DFT results

Q: What does PBEsol on HSE06 geometries give for Ge replacing N in β-trisilicon tetranitride in P63/m (charge 0, spin 1/2, on the N site with 3 Si at a mean 1.73 Å, about C3h symmetry, nucleus: Si with 4 N at 1.71 to 1.74 Å, 4.4 Å from the atom with the most spin, mean of 6 alike) (remark: this charge is never the stable one)?
A: The site spin magnetisation (Voronoi-cell integration) is 0.002 electrons.